When a surface Ta atom (bonded to H and 10 Ta; level with the adsorbate-free surface's top heavy atom; one of 2 alike) beside reacted SiH(NMe2)3 (split into C6H18N3Si (on Ta) and H (on Ta)) on bare Ta(110) (coverage 0.81 per nm²) is calculated with RPBE ΔSCF on r2SCAN+rVV10 geometries (remark: its lab check passed, but had no case like this; other products may be lower), the binding energy of the Ta 4f7/2 photoemission line (zero at the Fermi level, calibrated using one measured line) is 22.01 eV and the Ta 4f7/2 CLS relative to the substrate component is 0.45 eV.